DFT results

Within HSE, tetragonal (P42/nmc) HfO₂ co-doped with 3.12 at.% Y and 3.12 at.% P (cation basis) (cell and ions relaxed to zero stress, single Hf₃₀YPO₆₄ SQS cell) (remark: not checked against measurements; the tetragonal cell is distorted, and is tetragonal only on average; the cell is held, and may deform if free) is found to have a mean optical dielectric constant of 4.36.

Within GGA-PBEsol, layer-doped t-HfO₂ (P42/nmc, Y cation fraction 6.25%, adjacent cation planes parallel to the polar phase's ac plane filled in succession, charge compensated by vacancies on 1.56% of the O sublattice) (σ = 0, Hf₃₀Y₂O₆₃ supercell) (remark: not checked against measurements; the tetragonal cell is distorted, and is tetragonal only on average; the cell is held, and may deform if free; the atoms moved further after the cell was relaxed, which leaves some stress) is found to have a mean optical dielectric constant of 5.09.